First-principles data

r2SCAN+rVV10, against HSE06's band edges gives interstitial Co (Co_{i}) in 3R-molybdenum diselenide (R3m) a donor ionization energy of 0.50 eV, an acceptor energy level EA measured from the top of the valence band of 0.90 eV and a min(ET − EV, EC − ET) for the deepest defect level of 0.50 eV.
HSE06 with spin-orbit coupling predicts that Bi3Te2Se (P-3m1) has a theoretical electronic band gap of 0.0 eV.
r2SCAN+rVV10 predicts that K2SnS2 (P2_1/c) has a bulk modulus K of 14 GPa.
r2SCAN gives Ge3As2P (C2/m) a high-frequency dielectric constant ε∞ (r2SCAN) of 10.22.
r2SCAN gives the (101) surface of Y12Bi3PaO28 (C2/m) a surface energy σ of 0.8 J/m².
r2SCAN predicts that the (211) surface of Nb4Fe4Si7 (I4/mmm) has a surface energy σ of 2.3 J/m².
rev-vdW-DF2 predicts that Sn15GeH64 (P1) has an atomic volume of 16 Å^3/atom.
r2SCAN+rVV10 gives AgMgInSe3 (P-4) (elements: metals) a formation energy E_f of the most favorable swap defect between two different elements of 0.27 eV.